First-principles data

At the PBE0@PBE level, ordered Bi2S1.5Se1.5 (space group Pm) shows a computed minimum direct energy gap of 2.281 eV.